First-principles data

Formula	Space group	System	Functional	Remark	Result
BaMnGa3	P4/mmm	Al dopant on a Ga site, substituted fraction x = 1/18	DFT-PBEsol	-	ΔE_sub 0.3 eV
fluorite-type cobalt disilicide	Fm-3m	W dopant on a Si site, substituted fraction x = 1/16	r²SCAN+SOC	-	DOS near EF (about ±0.4 eV) 0.335 states/eV per atom
Sc2Co3Si	P6_3/mmc	(10-10) face, 4.3 Å thin film	DFT-PBEsol	-	computed VBM–CBM gap 0.0 eV
SnGe2C	P-6m2	neutral Sn vacancy, 32-atom supercell, elemental reference states	DFT (r2SCAN)	-	ΔEf 3.5 eV
Mn2SnS6	C2/m	neutral S vacancy (next to 3 Mn), 27-atom supercell, elemental reference states	DFT (LDA)	doubtful: it includes the strain energy of another functional's geometry	ΔEf 2.1 eV
BiSe2	C2/m	sheet, 3 layers	HSEsol+SOC	-	computed Eg^dir 1.058 eV
Ir2Ni	Pnma	neutral Ir vacancy (site 1 of 2), 24-atom cell	r²SCAN+SOC	-	DOS near EF (about ±0.4 eV) 1.255 states/eV per atom
SrAl2As2	R-3m	neutral Sr vacancy, 35-atom supercell, elemental reference states	PET-MAD-S 1.6 (machine-learned potential)	-	ΔEf 3.0 eV
Hf4PtPd	P4/mmm	Zn dopant on a Pt site, substituted fraction x = 1/4	r²SCAN+SOC	doubtful: it includes the strain energy of another functional's geometry	ΔE_sub 1.8 eV
La2Ti13Se12	P1	mid pair	DFT (r2SCAN)	-	shortest La···La pair distance d_min 3.842 Å
FeRhNi6	P-6m2	neutral Rh antisite on the Ni site (site 2 of 2), 24-atom supercell, elemental reference states	mBEEF	doubtful: it includes the strain energy of another functional's geometry	ΔEf 0.1 eV
ordered InP0.6Sb0.4	C2	neutral P antisite on the Sb site, 40-atom supercell, elemental reference states	mBEEF	doubtful: it includes the strain energy of another functional's geometry	ΔEf -0.2 eV